DFT results

(100) InPb₄Te₅ surface (space group I4/mmm), 6.8 Å slab by AM05 (remark: doubtful: it includes the strain energy of another functional's geometry) => E_surf 0.42 J/m2
(112̄0) PbSiGe₂ surface (space group R3m), 10.4 Å slab by PBEsol+D3(BJ) (remark: doubtful: it includes the strain energy of another functional's geometry) => E_surf 0.89 J/m2
(110) gallium arsenide surface, 6.0 Å slab by r2SCAN (remark: doubtful: it includes the strain energy of another functional's geometry) => E_surf 0.76 J/m2; vs expt.: surface energy = 0.76 J/m² (single crystal, (110) face, double cantilever beam)
(110) rock-salt lithium chloride surface (space group Fm3̄m), 3.6 Å slab by MS2 (remark: doubtful: it includes the strain energy of another functional's geometry) => E_surf 0.27 J/m2
(001) ZnBi surface (space group Pbca), 4.1 Å slab by LDA => E_surf 0.41 J/m2
(100) orthorhombic nickel germanide surface (space group Pnma), 5.3 Å slab by PBEsol => E_surf 1.84 J/m2
(100) Sr₂HfTiO₆ surface (space group I4/m), 5.5 Å slab by MACE-MPA-0 (machine-learned potential) => E_surf 0.87 J/m2
(010) HfRuTiN₃ surface (space group Imm2), 6.2 Å slab by rev-vdW-DF2 (remark: doubtful: it includes the strain energy of another functional's geometry) => E_surf 1.49 J/m2
TiNbRu2 (space group P4/mmm), (110) surface, 8.6 Å film by PBEsol => E_surf 2.54 J/m2
(110) β-cristobalite silica surface (space group I4̄2d), 7.1 Å slab by MACE-MPA-0 (machine-learned potential) => E_surf 1.90 J/m2; vs expt.: SiO2 (amorphous): mean surface energy = 0.27 J/m² (surface enthalpy)
Rb2PtC2 (space group P-3m1), (11-20) surface, 11.0 Å film by r2SCAN => E_surf 0.35 J/m2
(112̄0) PtCoO₂ surface (space group R3̄m), 8.4 Å slab by PBEsol => E_surf 1.91 J/m2
(100) HfNF surface (space group Pmn2₁), 6.6 Å slab by PBE => E_surf 1.54 J/m2
(110) chalcopyrite-type zinc tin antimonide surface, 4.5 Å slab by rev-vdW-DF2 (remark: doubtful: it includes the strain energy of another functional's geometry) => E_surf 0.48 J/m2
TaNbC2 (space group P-6m2), (11-20) surface, 11.0 Å film by LDA => E_surf 2.64 J/m2
Li2ZnGeO4 (space group C2/m), (010) surface, 4.4 Å film by PBEsol => E_surf 1.41 J/m2
(110) triiron aluminide surface (space group Fm3̄m), 6.1 Å slab by PET-OMat-S (machine-learned potential) => E_surf 2.14 J/m2
Ni2Cu3 (space group C2/m), (100) surface, 7.2 Å film by PBEsol => E_surf 2.40 J/m2
(100) Pb₅S₂Se₂Te surface (space group I4mm), 6.5 Å slab by PET-OMAD-S (machine-learned potential) => E_surf 0.50 J/m2
(010) silver copper sulfide surface (space group Cmcm), 13.4 Å slab by LAK (remark: doubtful: it includes the strain energy of another functional's geometry) => E_surf 0.41 J/m2
(100) PdNi₃ surface (space group Pmmn), 4.1 Å slab by MEAM (force field) => E_surf 1.48 J/m2
B20 RhGe (space group P213), (001) surface, 4.8 Å film by PBEsol => E_surf 1.30 J/m2
PbMgO2 (space group P4/nmm), (100) surface, 6.4 Å film by PBE+D3 => E_surf 1.05 J/m2
(100) lithium metagermanate surface (space group Cmc2₁), 4.8 Å slab by PBE (remark: doubtful: it includes the strain energy of another functional's geometry) => E_surf 0.54 J/m2
(112̄0) InGaAs₂ surface (space group P3m1), 4.1 Å slab by r2SCAN => E_surf 0.44 J/m2
(112̄0) SrCu₂Ga surface (space group R3̄m), 4.2 Å slab by PBEsol => E_surf 1.01 J/m2
(112̄0) Cd₂Hg₂SeTe₃ surface (space group R3m), 4.6 Å slab by PBE+D3(BJ) (remark: doubtful: it includes the strain energy of another functional's geometry) => E_surf 0.27 J/m2
(111) PdAl₂ surface (space group Fm3̄m), 13.7 Å slab by PBEsol (remark: doubtful: it includes the strain energy of another functional's geometry) => E_surf 1.24 J/m2
(112̄0) MnHgSeTe surface (space group P3m1), 4.4 Å slab by PBEsol (remark: not the ground state) => E_surf 0.25 J/m2
(112̄0) LaAl₂Ge₂ surface (space group P3̄m1), 6.5 Å slab by PBE => E_surf 0.82 J/m2
(100) In₂SeS surface (space group Pmn2₁), 6.1 Å slab by PBE => E_surf 0.49 J/m2
TaO2 (space group I41/amd), (110) surface, 5.7 Å film by PBEsol => E_surf 2.11 J/m2